Computed values

Formula & Case & Method & Remark & log10 of the reverse rate constant in s⁻¹ at 300 °C, per site at unit coverages \\
\hline
reaction NH$_{3}$* + I* → NH$_{2}$* + HI* on Si-terminated tetragonal MoSi$_{2}$(112) & - & harmonic transition-state theory on rev-vdW-DF2 & this method missed its lab check on barriers & 12.1 \\
the reaction AlClI3* → AlClI2* + I* on Al-terminated Al3Ti(110) & - & harmonic transition-state theory on RPBE//rev-vdW-DF2 & further bonds break past the saddle & 4.1 \\
formation of C* and N* from surface-bound CN on the (110) facet of Mo with preadsorbed O at an areal density of 10.7 nm⁻² & 1.12 nm² surface supercell & harmonic transition-state theory on optB88-vdW//rev-vdW-DF2 & the same calculation in rev-vdW-DF2 missed its lab check on clean surfaces' barriers; the layer rearranges into a higher form than its reference, and a lower one may exist; the layer has a lower arrangement that the search missed; the barrier may be far too high, as the path may not begin at the reactant's lowest pose; the surface itself rearranges & -7.5 \\
the reaction Ti(CH3)Cl3* + SiI3* → Ti(CH3)Cl2* + SiClI3* on Si-terminated C54-TiSi2(111) & - & harmonic transition-state theory on rev-vdW-DF2 & this method missed its lab check on barriers; a pose that displaces a surface atom is lower; close to its periodic image, so may depend on the cell's size; further bonds break past the saddle & 13.1 \\